Simulation summary

formula; space group; case; theory; remark; result
diplatinum silicide; No. 157; Nb_Pt defect (11-fold site), sublattice concentration 1/18; PBEsol; -; density of states within about 0.4 eV of the Fermi level 0.310 states/eV per atom
ordered HfS₀.₅Te₁.₅; No. 6; P_Te defect (site 2 of 3), sublattice concentration 1/12; r2SCAN; -; density of states within about 0.4 eV of the Fermi level 0.198 states/eV per atom
MoAl12; Im-3; V substituting for Mo, 1 in 4; HSE06; doubtful; density of states within about 0.4 eV of the Fermi level 0.293 states/eV per atom
ScRuNiZn; No. 216; Nb_Sc defect, sublattice concentration 1/8; r2SCAN; -; density of states within about 0.4 eV of the Fermi level 0.555 states/eV per atom
La₂Cu₃Ge; No. 69; -; r2SCAN+D3(BJ); -; density of states within about 0.4 eV of the Fermi level 0.605 states/eV per atom
EuTiO₃Cl; No. 12; -; PBEsol+SOC; -; "density of states within about 0.4 eV of the Fermi level 0.963 states/eV per atom; largest spin moment on one atom 5.974 μB; largest orbital moment on one atom, in size 1.177 μB"
MgRh₂Pt; No. 123; Cd_Mg defect, sublattice concentration 1/8; HSE12s; -; density of states within about 0.4 eV of the Fermi level 0.484 states/eV per atom
Sc₃Zr; No. 59; -; WC; -; density of states within about 0.4 eV of the Fermi level 1.562 states/eV per atom